First-principles data

Within r2SCAN meta-GGA, an O atom (bonded to 1 In, 1 Ga and 1 Zn; 2.93 Å from the defect) at an O vacancy holding one H (charge -1; as H on metal; the missing O was bonded to 2 In, 1 Ga and 1 Zn; nearest metals Zn at 2.1 Å, Ga at 2.2 Å, In at 2.6 Å, Ga at 3.2 Å and In at 3.2 Å) in amorphous InGaZnO4 of low density (4.75 g/cm³) (remark: such values missed their lab check; a learned potential made the glass; it may ionize in a larger cell; metals trap two of the electrons, and in HSE06 such forms are almost never as stable as charge +1; includes a lasting rearrangement of the glass) is found to have a ¹⁷O QCC (C_Q) of 4.23 MHz and an electric field gradient asymmetry parameter of 0.77.